Calculated properties

| Compound | Functional | Result |
|---|---|---|
| MgSiAs₂ (110)/AgAlS₂ (110), fit 2 | r2SCAN+rVV10 | interfacial separation energy per unit area 0.83 J/m²; distance between the closest film and substrate atoms 2.22 Å; interfacial dipole step Δ_dip -0.21 eV |
| RbHoS₂ (101̄4)/MgCl₂ (0001) | r2SCAN+rVV10 | work of separation (WoS) 0.20 J/m²; shortest nearest-neighbor distance across the interface 3.39 Å; interface dipole (ID) 0.12 eV |